First-principles data

r2SCAN+U+V (U and V by linear response) predicts that CaMn₂O₄ (Pbcm) (element: Mn) has a largest moment of an atom by r2SCAN+U+V of 3.40 μB.